Calculated properties

Within r2SCAN+U, O26ReSr6Ti9 (#164) is found to have a calculated density of 5.27 g/cm^3, an energy above the lowest-energy combination of other phases of 45 meV/atom and a DOS at the Fermi level of 0.07 per eV per atom.